First-principles data

According to LAK on r2SCAN geometries, an O atom (bonded to 1 In and 2 Ga; 3.38 Å from the defect) at an O vacancy (charge 0; the missing O was bonded to 1 In, 1 Ga and 1 Zn; nearest metals In at 1.6 Å, Ga at 1.6 Å, Zn at 2.7 Å, Zn at 3.1 Å and Ga at 3.4 Å) in a-InGaZnO4 (remark: such values missed their lab check; a learned potential made the glass; the sign means little, as η is near 1) has a C_Q(¹⁷O) of -4.19 MHz.